Computed values

formula  case  functional  remark  change in activation barrier due to zero-point energy [eV]  difference in zero-point energy between the separated products and the reactant state (products minus reactant) [eV]
amorphous SiO2 with 4.1 OH per nm²  reaction O-H* + O-Si(OEt)3* → (O)2Si(OEt)2* + EtOH (later ligand exchange; following O-H* + Si(OEt)4 → O-Si(OEt)3* + EtOH; the grafted Si is bonded to one O of the surface), 1.45 nm² cell  r²SCAN+rVV10  one patch of a glass that a learned potential made  -0.13  -0.05